Calculated properties

compound	system	functional	remark	electron affinity [eV]
hafnium diselenide	2D slab, parallel-stacked bilayer, Se on top of Hf	PBE+D3(BJ)	-	5.1
BSb	sheet	rev-vdW-DF2	-	4.3
SnBiSbTe4	sheet, two layers, turned 180°, Te over Sb	rev-vdW-DF2	-	4.5
molybdenum ditelluride	2D slab, 2L, θ = 180°, Te-over-hollow registry	DFT (PBEsol)	-	2.9
BiSbTe3	2D slab, bilayer, 0° twist, Te over deeper-lying Te	r2SCAN+D4	doubtful	4.2
MoSeTe	2D slab, parallel-stacked bilayer, Te on top of Mo	PBE+D3(BJ)	doubtful	4.7
WSeTe	2D slab, parallel-stacked bilayer, Te on top of W	DFT (r2SCAN)	doubtful	4.6
ScSbTe3	2D slab, 180°-twisted bilayer with Te directly above non-interfacial Te	DFT-LDA	doubtful	3.5
indium monosulfide	2D slab, 2L, parallel orientation, S eclipsing S	PBE+D3(BJ)	-	4.6
SnZnTe2	sheet, two layers, turned 180°, Te over a hollow	HSEsol	doubtful	5.4
ZnSnSe2	2D slab, parallel-stacked bilayer with Se in the hollow position	PBE+D3(BJ)	doubtful	5.6
Sb2SeTe2	2D slab, 180°-twisted bilayer, Se-on-Te stacking	hybrid DFT (HSE06)	doubtful	4.0